DFT results

TaMnCo2 [Fm-3m], double counting: fixed, bands: r2scan, kelvin: 600 | r²SCAN+DMFT at 600 K with a fixed double counting | relative change in resistivity for a tenfold reduction in the assumed scattering rate 25 % | thermoelectric power factor S²σ of the paramagnetic phase at 600 K from DMFT 5.5 μW/(cm K²) | electronic thermal conductivity κ$_e$ in the paramagnetic state at 600 K from DMFT 15.2 W/mK
tetragonal SrLaNiO$_4$ [I4mm], double counting: following, bands: r2scan, kelvin: 600 | r²SCAN+DMFT at 600 K | relative change in resistivity for a tenfold reduction in the assumed scattering rate 32 % | electronic thermal conductivity κ$_e$ in the paramagnetic state at 600 K from DMFT 5.3 W/mK
B$_4$Co$_4$CuFeNi$_2$ [Pm, no. 6], double counting: fixed, bands: r2scan, kelvin: 600 | r²SCAN+DMFT at 600 K with a fixed double counting | relative change in resistivity for a tenfold reduction in the assumed scattering rate 25 % | electronic thermal conductivity κ$_e$ in the paramagnetic state at 600 K from DMFT 15.7 W/mK
rhombohedral Ni$_{12}$O$_{13}$ [R$\bar{3}$], double counting: following, bands: r2scan, kelvin: 600 | r²SCAN+DMFT at 600 K | relative change in resistivity for a tenfold reduction in the assumed scattering rate 7 % | thermoelectric power factor S²σ of the paramagnetic phase at 600 K from DMFT 8.1 μW/(cm K²) | electronic thermal conductivity κ$_e$ in the paramagnetic state at 600 K from DMFT 2.5 W/mK
Ni14O15 [C2/m], double counting: following, bands: r2scan, kelvin: 600 | r²SCAN+DMFT at 600 K | relative change in resistivity for a tenfold reduction in the assumed scattering rate 8 % | electronic thermal conductivity κ$_e$ in the paramagnetic state at 600 K from DMFT 2.2 W/mK
tetragonal iron monoaluminide [P4/mmm], j: 1.4, double counting: fixed, bands: r2scan, kelvin: 600 | r²SCAN+DMFT at 600 K with J = 1.4 eV and a fixed double counting | relative change in resistivity for a tenfold reduction in the assumed scattering rate 15 % | thermoelectric power factor S²σ of the paramagnetic phase at 600 K from DMFT 0.1 μW/(cm K²) | electronic thermal conductivity κ$_e$ in the paramagnetic state at 600 K from DMFT 11.9 W/mK
tetragonal LiFe$_3$AlSi$_3$N$_8$ [P$\bar{4}$], double counting: fixed, bands: r2scan, kelvin: 600 | r²SCAN+DMFT at 600 K with a fixed double counting | relative change in resistivity for a tenfold reduction in the assumed scattering rate 4 % | thermoelectric power factor S²σ of the paramagnetic phase at 600 K from DMFT 0.1 μW/(cm K²) | electronic thermal conductivity κ$_e$ in the paramagnetic state at 600 K from DMFT 1.5 W/mK
hexagonal Mn$_3$Sb [P6$_3$/mmc], double counting: fixed, bands: r2scan, kelvin: 600 | r²SCAN+DMFT at 600 K with a fixed double counting | relative change in resistivity for a tenfold reduction in the assumed scattering rate 1 % | thermoelectric power factor S²σ of the paramagnetic phase at 600 K from DMFT 0.0 μW/(cm K²) | electronic thermal conductivity κ$_e$ in the paramagnetic state at 600 K from DMFT 6.9 W/mK
monoclinic MnFeSi$_2$ [P2$_1$], double counting: fixed, bands: r2scan, kelvin: 600 | r²SCAN+DMFT at 600 K with a fixed double counting | relative change in resistivity for a tenfold reduction in the assumed scattering rate 35 % | electronic thermal conductivity κ$_e$ in the paramagnetic state at 600 K from DMFT 4.9 W/mK
CoPt [Pmma], double counting: fixed, bands: r2scan, kelvin: 600 | r²SCAN+DMFT at 600 K with a fixed double counting | relative change in resistivity for a tenfold reduction in the assumed scattering rate 19 % | electronic thermal conductivity κ$_e$ in the paramagnetic state at 600 K from DMFT 30.6 W/mK
orthorhombic V$_2$MnCo$_2$NiSb$_3$ [Imm2], double counting: fixed, bands: r2scan, kelvin: 600 | r²SCAN+DMFT at 600 K with a fixed double counting | relative change in resistivity for a tenfold reduction in the assumed scattering rate 37 % | thermoelectric power factor S²σ of the paramagnetic phase at 600 K from DMFT 31.6 μW/(cm K²) | electronic thermal conductivity κ$_e$ in the paramagnetic state at 600 K from DMFT 1.8 W/mK
orthorhombic Mn$_5$Ni [Amm2] | r²SCAN+DMFT at 600 K with a fixed double counting | relative change in resistivity for a tenfold reduction in the assumed scattering rate 2 % | thermoelectric power factor S²σ of the paramagnetic phase at 600 K from DMFT 0.0 μW/(cm K²) | electronic thermal conductivity κ$_e$ in the paramagnetic state at 600 K from DMFT 11.0 W/mK
cubic TiTa$_6$MnFe$_8$Sb$_8$ [F$\bar{4}$3m], double counting: fixed, bands: r2scan, kelvin: 600 | r²SCAN+DMFT at 600 K with a fixed double counting | relative change in resistivity for a tenfold reduction in the assumed scattering rate 71 %
rhombohedral Bi$_4$Ru$_3$IrO$_{14}$ [R$\bar{3}$m], double counting: following, bands: r2scan, kelvin: 600 | r²SCAN+DMFT at 600 K | relative change in resistivity for a tenfold reduction in the assumed scattering rate 59 %
tetragonal ScMnPd$_2$Sb$_2$ [P$\bar{4}$m2], double counting: fixed, bands: r2scan, kelvin: 600 | r²SCAN+DMFT at 600 K with a fixed double counting | relative change in resistivity for a tenfold reduction in the assumed scattering rate 22 % | thermoelectric power factor S²σ of the paramagnetic phase at 600 K from DMFT 0.7 μW/(cm K²) | electronic thermal conductivity κ$_e$ in the paramagnetic state at 600 K from DMFT 9.3 W/mK
tetragonal FePd$_4$ [I4/m] | r²SCAN+DMFT at 600 K with a fixed double counting | relative change in resistivity for a tenfold reduction in the assumed scattering rate 32 % | electronic thermal conductivity κ$_e$ in the paramagnetic state at 600 K from DMFT 21.3 W/mK
Dy4VMn3B16 [Pm], double counting: fixed, bands: r2scan, kelvin: 600 | r²SCAN+DMFT at 600 K with a fixed double counting | relative change in resistivity for a tenfold reduction in the assumed scattering rate 56 %
Ti4V4Fe15Si9 [F-43m], double counting: fixed, bands: r2scan, kelvin: 600 | r²SCAN+DMFT at 600 K with a fixed double counting | relative change in resistivity for a tenfold reduction in the assumed scattering rate 35 % | electronic thermal conductivity κ$_e$ in the paramagnetic state at 600 K from DMFT 4.7 W/mK
monoclinic Li$_3$Mn$_3$Sb$_2$ [Cm], double counting: fixed, bands: r2scan, kelvin: 600 | r²SCAN+DMFT at 600 K with a fixed double counting | relative change in resistivity for a tenfold reduction in the assumed scattering rate 0.00 % | thermoelectric power factor S²σ of the paramagnetic phase at 600 K from DMFT 0.4 μW/(cm K²) | electronic thermal conductivity κ$_e$ in the paramagnetic state at 600 K from DMFT 3.5 W/mK
K3BaMn6Ga2As8 [P-3m1], double counting: fixed, bands: r2scan, kelvin: 600 | r²SCAN+DMFT at 600 K with a fixed double counting | relative change in resistivity for a tenfold reduction in the assumed scattering rate 4 % | thermoelectric power factor S²σ of the paramagnetic phase at 600 K from DMFT 3.3 μW/(cm K²) | electronic thermal conductivity κ$_e$ in the paramagnetic state at 600 K from DMFT 1.0 W/mK
V2Mn3Fe4Si3 [Imm2], double counting: fixed, bands: r2scan, kelvin: 600 | r²SCAN+DMFT at 600 K with a fixed double counting | relative change in resistivity for a tenfold reduction in the assumed scattering rate 13 % | thermoelectric power factor S²σ of the paramagnetic phase at 600 K from DMFT 8.9 μW/(cm K²) | electronic thermal conductivity κ$_e$ in the paramagnetic state at 600 K from DMFT 2.3 W/mK
cubic Ti$_3$MnCo$_4$Sn$_3$Sb [P$\bar{4}$3m], double counting: fixed, bands: r2scan, kelvin: 600 | r²SCAN+DMFT at 600 K with a fixed double counting | relative change in resistivity for a tenfold reduction in the assumed scattering rate 62 %
tetragonal V$_7$Fe$_{17}$Ga$_8$ [I4mm], double counting: fixed, bands: r2scan, kelvin: 600 | r²SCAN+DMFT at 600 K with a fixed double counting | relative change in resistivity for a tenfold reduction in the assumed scattering rate 38 % | electronic thermal conductivity κ$_e$ in the paramagnetic state at 600 K from DMFT 3.2 W/mK
cubic Ti$_5$V$_4$Fe$_{15}$Si$_8$ [F$\bar{4}$3m], double counting: fixed, bands: r2scan, kelvin: 600 | r²SCAN+DMFT at 600 K with a fixed double counting | relative change in resistivity for a tenfold reduction in the assumed scattering rate 38 % | electronic thermal conductivity κ$_e$ in the paramagnetic state at 600 K from DMFT 4.0 W/mK